DFT results

## GaCu2BSe4 (I-4, tetragonal)
a search for surface states (r²SCAN) results
remark: may differ on a face or cut of like energy
calculated extent of unoccupied surface states into the band gap: 0.24 eV
calculated intrusion of filled surface bands into the bulk gap: 0.00 eV
calculated total extent of surface states into the band gap: 0.24 eV

## BeZnTe2 (P-4m2, tetragonal)
a search for surface states (r²SCAN) results
remark: may differ on a face or cut of like energy
calculated extent of unoccupied surface states into the band gap: 0.13 eV
calculated intrusion of filled surface bands into the bulk gap: 0.00 eV
calculated total extent of surface states into the band gap: 0.13 eV

## CuDySrSe3 (Pnma, orthorhombic)
a search for surface states (r²SCAN) results
remark: 4f levels left out
calculated extent of unoccupied surface states into the band gap: 0.00 eV
calculated intrusion of filled surface bands into the bulk gap: 0.65 eV
calculated total extent of surface states into the band gap: 0.65 eV

## zinc-blende GaP (F-43m)
a search for surface states (r²SCAN) results
calculated extent of unoccupied surface states into the band gap: 0.52 eV
calculated intrusion of filled surface bands into the bulk gap: 0.00 eV
calculated total extent of surface states into the band gap: 0.52 eV

## InScO3 (R-3, rhombohedral)
a search for surface states (r²SCAN) results
remark: may differ on a face or cut of like energy
calculated extent of unoccupied surface states into the band gap: 0.26 eV
calculated intrusion of filled surface bands into the bulk gap: 0.33 eV
calculated total extent of surface states into the band gap: 0.58 eV

## CdBaSiSe4 (Ama2, orthorhombic)
a search for surface states (r²SCAN) results
calculated extent of unoccupied surface states into the band gap: 0.00 eV
calculated intrusion of filled surface bands into the bulk gap: 0.14 eV
calculated total extent of surface states into the band gap: 0.14 eV

## Al2GaSb3 (Cc, monoclinic)
a search for surface states (r²SCAN) results
remark: may differ on a face or cut of like energy
calculated extent of unoccupied surface states into the band gap: 0.41 eV
calculated intrusion of filled surface bands into the bulk gap: 0.00 eV
calculated total extent of surface states into the band gap: 0.41 eV

## galena (lead sulphide)
a search for surface states (r²SCAN+rVV10) results
calculated extent of unoccupied surface states into the band gap: 0.00 eV
calculated intrusion of filled surface bands into the bulk gap: 0.00 eV
calculated total extent of surface states into the band gap: 0.00 eV